| formula | symmetry | method | result |
|---|---|---|---|
| TlPb2BrF4 | P4/mmm, No. 123 | r2SCAN shifted to the HSE06 gap with spin–orbit coupling | photon energy hν at the 1 per micron onset of direct absorption 3.67 eV; calculated onset energy in excess of the band gap Eg 0.18 eV; photon energy hν at the 10 per micron onset of direct absorption 4.41 eV; direct optical absorption coefficient α at λ = 589 nm 0.00 per μm; maximum theoretical PV efficiency for a 0.5-micrometer-thick absorber (direct absorption only) 0.6 % |
| La6MgFe2 | Immm, No. 71 | r²SCAN | ΔHf 0.07 eV per atom |
| Hf3Fe2Ga4 | C2/m, No. 12 | r²SCAN | ρλ product along the least favorable axis 35.2 ×10⁻¹⁶ Ω m² |
| Cs2Y2ZrS6 | C2/m, No. 12 | r2SCAN+rVV10 | electric field gradient (EFG) Vzz at cesium nuclei -14.1 ×10²¹ V/m²; η of the EFG at Cs 0.07; Cs quadrupolar coupling magnitude 1.17 MHz; highest NQR transition frequency for Cs 0.250 MHz; electric field gradient (EFG) Vzz at yttrium nuclei 2.04 ×10²¹ V/m²; η of the EFG at Y 0.11 |